Compound, Space group, Functional, "Calculated direct gap E_g,dir with spin-orbit coupling included [eV]"
CsAlPo2, "C2/c, No. 15", r2SCAN+rVV10, 1.71
KAlPo2, "I4/mcm, No. 140", r2SCAN+rVV10, 1.47
Tl2Pb2TeO6, "C2/m, No. 12", DFT (r2SCAN), 1.91
Cs4TlBr5, "I4, No. 79", r2SCAN+rVV10, 3.83
CoSbP, "Pbca, No. 61", DFT (r2SCAN), 0.71
Tl3BiS3, "P21/m, No. 11", r2SCAN+rVV10, 0.72
KCuThSeS2, "Cmcm, No. 63", r2SCAN+rVV10, 2.11
RbInSnCl6, "P312, No. 149", r2SCAN+rVV10, 3.35
Sr3LaTa3O12, "R3m, No. 160", DFT (r2SCAN), 3.71
K2BiIO6, Fm-3m, DFT (r2SCAN), 2.03
CaPb4Se5, I4/mmm, r2SCAN+rVV10, 0.37
HgZn2Br6, C2/c, r2SCAN+rVV10, 2.29